Simulation summary

Formula, Symmetry, Case, Method, Remark, Result, experiment
Li₃PO₄ (lithium phosphate), I4̄2m, -, r²SCAN, -, ⟨γ⟩_Wulff 0.95 J/m2; area fraction of the dominant facet family in the Wulff shape 52 %; Wulff shape flatness 1; elongation of the Wulff shape 1.12; equilibrium morphology sphericity 0.93; E_f of a 5 nm nanoparticle -2.496 eV per atom, -
rock-salt yttrium nitride, Fm3̄m, -, r²SCAN+rVV10, -, ⟨γ⟩_Wulff 1.33 J/m2; area fraction of the dominant facet family in the Wulff shape 100 %; Wulff shape flatness 1; elongation of the Wulff shape 1; equilibrium morphology sphericity 0.81; E_f of a 5 nm nanoparticle -1.855 eV per atom, -
AuInO₂, P6₃/mmc, -, r²SCAN, -, ⟨γ⟩_Wulff 0.99 J/m2; area fraction of the dominant facet family in the Wulff shape 66 %; Wulff shape flatness 1; elongation of the Wulff shape 1.67; equilibrium morphology sphericity 0.90; E_f of a 5 nm nanoparticle -1.048 eV per atom, -
As₃P₈Rh₂₀, P4/mmm, -, r²SCAN, -, ⟨γ⟩_Wulff 0.65 J/m2; area fraction of the dominant facet family in the Wulff shape 75 %; Wulff shape flatness 5.64; elongation of the Wulff shape 1; equilibrium morphology sphericity 0.58; E_f of a 5 nm nanoparticle -0.619 eV per atom, -
Fe₂HHg₂MgRh₄, I4/mmm, face: (0 0 1), r²SCAN, -, ⟨γ⟩_Wulff 0.77 J/m2; area fraction of the dominant facet family in the Wulff shape 65 %; Wulff shape flatness 3.8; elongation of the Wulff shape 1; equilibrium morphology sphericity 0.69; E_f of a 5 nm nanoparticle -0.101 eV per atom, -
Bi₈CsNb₁₆Ta₂₈, P4/mmm, -, r²SCAN, -, ⟨γ⟩_Wulff 0.33 J/m2; area fraction of the dominant facet family in the Wulff shape 86 %; Wulff shape flatness 11.29; elongation of the Wulff shape 1; equilibrium morphology sphericity 0.41, -
T12-silicon, -, -, r²SCAN, -, ⟨γ⟩_Wulff 1.39 J/m2; area fraction of the dominant facet family in the Wulff shape 39 %; Wulff shape flatness 1.03; elongation of the Wulff shape 1; equilibrium morphology sphericity 0.97; E_f of a 5 nm nanoparticle 0.281 eV per atom, "Si (Fd-3m): surface energy = 1.24 J/m² (single crystal, solid-vapour)"
CsTa2O5F, Pna21, -, r²SCAN, with most of the surface rearranged, ⟨γ⟩_Wulff 0.97 J/m2, -